{"compound": "two-layer pseudowollastonite (CaSiO3)", "space_group": "C2/c", "method": "r²SCAN+rVV10", "shear modulus [GPa]": 53, "Young's modulus [GPa]": 133}
{"compound": "ThB2O5", "space_group": "C2/c, no. 15", "method": "r2SCAN", "shear modulus [GPa]": 38, "Young's modulus [GPa]": 97}
{"compound": "Nb4Ra5O15", "space_group": "P-3m1, no. 164", "method": "r2SCAN", "shear modulus [GPa]": 56, "Young's modulus [GPa]": 145}
{"compound": "Mo2FeAgO8", "space_group": "C2/m, no. 12", "method": "r²SCAN+rVV10", "shear modulus [GPa]": 23, "Young's modulus [GPa]": 60}
{"compound": "RuMg3O6", "space_group": "R3, no. 146", "method": "r2SCAN", "shear modulus [GPa]": 78, "Young's modulus [GPa]": 202}
{"compound": "Bi7AgSb24Se48", "space_group": "Cm, no. 8", "method": "r²SCAN+rVV10", "shear modulus [GPa]": 8, "Young's modulus [GPa]": 21}
{"compound": "BiZr2Sc", "space_group": "Cmcm, no. 63", "method": "r²SCAN+rVV10", "shear modulus [GPa]": 38, "Young's modulus [GPa]": 99}
{"compound": "MgNb2Ru3", "space_group": "P-3m1", "method": "r2SCAN", "shear modulus [GPa]": 111, "Young's modulus [GPa]": 286}
{"compound": "Nb5Si3B", "space_group": "P6_3/mcm, no. 193", "method": "r2SCAN", "shear modulus [GPa]": 136, "Young's modulus [GPa]": 337}
{"compound": "InMg9", "space_group": "P-6m2, no. 187", "method": "r2SCAN", "shear modulus [GPa]": 22, "Young's modulus [GPa]": 55}
{"compound": "Pb2OF2", "space_group": "P42/nmc", "method": "r²SCAN+rVV10", "shear modulus [GPa]": 20, "Young's modulus [GPa]": 51}
{"compound": "Rh2PdTe6", "space_group": "C2/m, no. 12", "method": "r²SCAN+rVV10", "shear modulus [GPa]": 26, "Young's modulus [GPa]": 68}
{"compound": "W7Ta", "space_group": "Im-3m, no. 229", "method": "r2SCAN", "shear modulus [GPa]": 149, "Young's modulus [GPa]": 385}
{"compound": "AlRbO2", "space_group": "I-42d, no. 122", "method": "r2SCAN", "shear modulus [GPa]": 30, "Young's modulus [GPa]": 79}
{"compound": "Al4GeO8", "space_group": "C2/m, no. 12", "method": "r2SCAN", "shear modulus [GPa]": 109, "Young's modulus [GPa]": 276}
{"compound": "C6H4B2O4", "space_group": "Pbca", "method": "r²SCAN+rVV10", "shear modulus [GPa]": 6, "Young's modulus [GPa]": 16}
{"compound": "AgSi15C16", "space_group": "Cm, no. 8", "method": "r2SCAN", "shear modulus [GPa]": 173, "Young's modulus [GPa]": 410}
{"compound": "A-site-ordered spinel Cr4GaCuS8", "method": "r2SCAN", "shear modulus [GPa]": 48, "Young's modulus [GPa]": 124}
{"compound": "rocksalt MnO", "method": "r²SCAN+U", "shear modulus [GPa]": 68, "Young's modulus [GPa]": 179, "expt.": "shear modulus 69 GPa (rock salt, 280 K, Hill average of single-crystal constants, pulse ultrasonics), Young's modulus 173 GPa (cubic, polycrystal, 293 K)"}
{"compound": "Al7Cu2Y3", "space_group": "R-3m, no. 166", "method": "r2SCAN", "shear modulus [GPa]": 72, "Young's modulus [GPa]": 172}
{"compound": "La6BO6N3", "space_group": "Cmcm, no. 63", "method": "r2SCAN", "shear modulus [GPa]": 58, "Young's modulus [GPa]": 152}
{"compound": "Ag8Au3", "space_group": "C2/m", "method": "r²SCAN+rVV10", "shear modulus [GPa]": 33, "Young's modulus [GPa]": 92}
{"compound": "pyrochlore Hf2Y2O7", "method": "r2SCAN", "shear modulus [GPa]": 103, "Young's modulus [GPa]": 260}
{"compound": "ordered Hf0.5Ti2.5C2", "space_group": "C2/m, no. 12", "method": "PBEsol", "shear modulus [GPa]": 121, "Young's modulus [GPa]": 297}